Simulation summary

orthorhombic nickel germanide(010) slab, 6.9 Å film | DFT (LDA) | work function φ: 4.85 eV
ordered HfGe₀.₅Si₀.₅O₄ (I4̄, #82) | DFT-PBEsol (remark: doubtful) | c lattice constant: 10.41 angstrom
ordered SrHf₀.₅Ti₀.₅O₃ (Fm3̄m, #225) | PBEsol+U | volume: 12.8 Å³/atom
ordered BiGa₀.₅Al₀.₅Sb₂ (I4̄2m, #121) | PET-MAD-S 1.6 (machine-learned potential) | elastic constant C11: 36.79 GPa | elastic constant C12: 35.93 GPa | elastic constant C13: 35.07 GPa | elastic constant C33: 70.63 GPa | elastic constant C44: -35.76 GPa | highest Γ-point phonon frequency of the simulation cell: 280.1 1/cm